Calculated properties

compound, symmetry, case, method, remark, result
film of cubic BaO(100) on pyrochlore La₂Sn₂O₇(100), -, -, r2SCAN+rVV10, -, minimum distance across the interface d_min 2.00 Å
tetragonal SrCd₂Ga₂ (1 1 2) surface, No. 139, -, r2SCAN, -, E_vac − EF 3.88 eV
"film of cubic NiAl(110) on monoclinic GdNbO₄(010), coincidence cell 2", -, -, r2SCAN+rVV10, this method failed a lab check: work of separation, interfacial work of separation 0.730 J/m2
cubic CuCl(110)/orthorhombic Ca₂Si(011) heterointerface, -, -, r2SCAN+rVV10 with HSE06 band edges, -, ΔEv (CuCl relative to Ca₂Si) -1.75 eV; ΔEc (CuCl relative to Ca₂Si) -0.0669 eV
film of trigonal Sb₂Te(0001) on orthorhombic inverse perovskite Sr₃SiO(010), -, -, r2SCAN+rVV10, -, minimum distance across the interface d_min 3.24 Å; interface dipole 1.57 eV
Fm-3m MgO(100) on R-3m B6P(10-11), -, -, r2SCAN+rVV10 with HSE06 band edges, -, ΔEv (MgO relative to B₆P) 0.602 eV; ΔEc (MgO relative to B₆P) 4.09 eV
Ag(001) on a Nb₂O₅(100) substrate, -, -, r2SCAN+rVV10, -, interface spacing 2.16 Å
film of hexagonal Zr₅Si₃(101̄0) on cubic HfPdSn(110), -, -, r2SCAN+rVV10, -, minimum distance across the interface d_min 2.76 Å; interface dipole -0.516 eV
α-Al(100)/orthorhombic SrHfO₃(010), -, -, r2SCAN+rVV10 with HSE06 band edges, this method failed a lab check: a barrier's change between two metals on one substrate, ΦBn 1.42 eV; ΦBp 4.32 eV
"Ge/GaAs₀.₃₁₂₅P₀.₆₂₅Sb₀.₀₆₂₅, coherently strained to (110)-oriented Ge", -, -, HSE06 with spin–orbit coupling, this method failed a lab check: barrier for electrons, ΔEc (GaAs₀.₃₁₂₅P₀.₆₂₅Sb₀.₀₆₂₅ relative to Ge) 0.184 eV
film of monoclinic NbAs₂(201̄) on trigonal CaMg₂N₂(101̄1), -, -, r2SCAN+rVV10, this method failed a lab check: work of separation, interfacial work of separation 0.896 J/m2
film of cubic NbN(100) on tetragonal Si₃Ge(112) [diamond structure (110)], -, -, r2SCAN+rVV10, this method failed a lab check: work of separation, interfacial work of separation 1.90 J/m2
face-centered cubic Ag(110)/tetragonal CdSiAs₂(101), -, -, r2SCAN+rVV10 with HSE06 band edges, this method failed a lab check: a barrier's change between two metals on one substrate, ΦBn 0.982 eV; ΦBp 0.472 eV
4H-SiC/amorphous Ta₀.₇La₀.₃O₂.₂ interface, -, -, r2SCAN with hybrid band edges, a learned potential made the glass, hole injection barrier 2.09 eV
tetragonal SrGa₄(101)/orthorhombic Au₂O₃(100), -, -, r2SCAN+rVV10 with HSE06 band edges, this method failed a lab check: a barrier's change between two metals on one substrate, ΦBn 0.943 eV; ΦBp 1.56 eV
film of rhombohedral RbDyS₂(112̄0) on orthorhombic Ca₂Ge(001), -, -, r2SCAN+rVV10, -, interfacial work of separation 0.779 J/m2; minimum distance across the interface d_min 2.72 Å; interface dipole -0.507 eV
Ba6SbP3, P21/m, -, HSE06, -, calculated band gap 1.09 eV
hexagonal Y₇Rh₃, No. 186, partner: MgO(001), "a learned potential, on a structure that it relaxed and DFT didn't", -, "Wad on MgO(001) (MLIP energies and relaxed geometry, no DFT relaxation) 0.61 J/m2; Wad/W_coh with MgO(001) (MLIP energies and geometry, not DFT-relaxed) 0.24; excess energy per unit area of the interface with MgO(001) by a machine-learned force field (MLFF-relaxed, not DFT-relaxed) 1.81 J/m2"
film of hexagonal InN(0001)A on trigonal PtS₂(0001), -, -, r2SCAN+rVV10, -, interfacial work of separation 1.13 J/m2; minimum distance across the interface d_min 1.58 Å
P-3m1 PtS2(0001) on Pm-3m CsPbBr3(100), -, -, r2SCAN+rVV10 with HSE06 band edges, -, ΔEv (PtS₂ relative to CsPbBr₃) -0.998 eV; ΔEc (PtS₂ relative to CsPbBr₃) -0.820 eV
film of ζ-Fe2N-type W₂C(010) on orthorhombic Ca₂Ga₂O₅(010), -, -, r2SCAN+rVV10, this method failed a lab check: work of separation, interfacial work of separation 2.42 J/m2
cubic ZrRh₃(110)/orthorhombic SrZrO₃(010), -, -, r2SCAN+rVV10 with HSE06 band edges, this method failed a lab check: a barrier's change between two metals on one substrate, ΦBn 1.92 eV; ΦBp 3.38 eV
Bi2Te3 on ZrSe3, -, -, r2SCAN+rVV10 with HSE06 band edges, -, ΔEc (Bi₂Te₃ relative to ZrSe₃) -0.445 eV
Ir3Ba on amorphous Al2O3, -, -, r2SCAN with HSE06 band edges, a learned potential made the glass; doubtful, ΦBp 4.92 eV
Pnma Fe3C(110) on F-43m SiC(100), -, -, r2SCAN+rVV10, -, minimum distance across the interface d_min 1.45 Å; interface dipole -1.64 eV
P-3m1 SrZn2As2(0001) on P63mc InN(0001)A, -, -, r2SCAN+rVV10, -, interfacial work of separation 2.06 J/m2; minimum distance across the interface d_min 2.01 Å
"Pnnm OsAs2(010) on P-4m2 Si3Ge(112) [diamond structure (110)], fit 2", -, -, r2SCAN+rVV10, -, interfacial work of separation 2.57 J/m2; minimum distance across the interface d_min 2.38 Å; interface dipole -0.217 eV
film of face-centered cubic Pt(100) on tetragonal Cu₂CdSnS₄(001), -, -, r2SCAN+rVV10, -, minimum distance across the interface d_min 2.28 Å; interface dipole 0.837 eV
Fm-3m Ag(100) on 4H SiC(10-10), -, -, r2SCAN+rVV10, this method failed a lab check: work of separation, interfacial work of separation 2.11 J/m2
film of cubic RbHgF₃(110) on hexagonal MoTe₂(0001), -, -, r2SCAN+rVV10, -, interfacial work of separation 0.329 J/m2; minimum distance across the interface d_min 2.95 Å; interface dipole 0.433 eV
film of cubic PtSn₂(110) on orthorhombic KO(010), -, -, r2SCAN+rVV10, this method failed a lab check: work of separation, interfacial work of separation 0.374 J/m2
film of orthorhombic GeS(001) on InSe(0001) (P6₃/mmc), -, -, r2SCAN+rVV10, -, interfacial work of separation 0.192 J/m2; minimum distance across the interface d_min 3.34 Å; interface dipole 0.0551 eV